DFT results

When La<sub>2</sub>Te<sub>5</sub>V (P4/mmm, tetragonal) is calculated with r²SCAN+rVV10, the density is 6.62 g/cm3, the E<sub>compound</sub> − E<sub>competing</sub> phases is 126 meV atom⁻¹, the E<sub>coh</sub> per atom is 4.50 eV per atom and the Fermi-level density of states is 0.17 per eV per atom. We ran r2SCAN on Au<sub>2</sub>MnSn<sub>3</sub> (P3m1, trigonal) and found that its formation energy is -0.1 eV per atom. We ran r2SCAN on Ag<sub>2</sub>F<sub>8</sub>Sr (P4/mcc, tetragonal) and found that its magnetic moment is 0.0 Bohr magnetons per atom. When Al<sub>2</sub>O<sub>4</sub>V (R-3m, rhombohedral) is calculated with r2SCAN, the modulus of rigidity is 51 GPa and the Young modulus is 127 GPa.